Computed values

Si(100)-(2×1), with one OH and one H on each dimer, and every OH on the same side of the row versus methylated amorphous SiO2 (a model of SiOCH), with 2.8 Si-CH3 and 1.4 OH per nm², initial uptake of bis(ethylcyclopentadienyl)ruthenium after the inhibitor (dimethylamino)trimethylsilane (100 Pa; a layer with a one-molecule gap in each cell wherever it stays, which leaves SiOCH with none), precursor at 10 Pa by transition-state theory on optB88-vdW//r²SCAN+rVV10 (no better than guessing on published processes) (remark: r2SCAN+rVV10 missed its lab check on sticking probabilities; first steps on ideal surfaces, not a film's selectivity; one patch of a glass that a learned potential made; the limits are for a further step that takes 1 s or no time; the slab may have a lower form; this approach missed its lab check on selectivity; uptake on SiOCH may be too high) → lower limit of log10 of the uptake rate on hydroxylated Si over that on SiOCH (150 °C) -20.8, upper limit of log10 of the uptake rate on hydroxylated Si over that on SiOCH (150 °C) -17.1